Calculated properties

Crystal & Symmetry & Functional & Result \\
\hline
Ba$_4$RhIn & C2/c & r²SCAN & site moments (In) -0.15 μB \\
Ba$_4$AgBi & C2/c & r²SCAN & site moments (Ag) 0.07 μB \\
Mn$_3$ICl$_7$ & Cm & r2SCAN+U+rVV10 & site moments (I) -0.19 μB \\
HfCoNiPt & Pmmm & r²SCAN & site moments (Hf) -0.15 μB; site moments (Co) 1.07 μB; site moments (Ni) 0.22 μB; site moments (Pt) 0.05 μB \\
CeReH$_9$ & P6$_3$/mmc & r²SCAN & site moments (Ce) 1.28 μB; site moments (Re) 0.12 μB \\
AgZnCr$_4$Se$_8$ & F$\bar{4}$3m & r²SCAN & site moments (Ag) -0.08 μB; site moments (Cr) 2.90 μB \\
Eu$_3$TaAs$_3$O & Pnma & r2SCAN+rVV10 & site moments (Ta) 0.07 μB; site moments (O) -0.04 μB \\
Sc & Fm$\bar{3}$m & r²SCAN & site moments (Sc) 0.64 μB \\
KCeCu$_2$F$_8$ & I422 & r2SCAN+U & site moments (Ce) -0.81 μB; site moments (Cu) 0.72 μB; site moments (F) 0.05 μB \\
Cs2CuF6 & I4/mmm & r²SCAN & site moments (Cu) 0.52 μB \\
Ag$_5$MnCl$_8$ & I$\bar{4}$ & r2SCAN+U+rVV10 & site moments (Mn) 4.45 μB \\
Fr$_2$NaCeBr$_6$ & Fm$\bar{3}$m & r2SCAN+U & site moments (Ce) 1.00 μB \\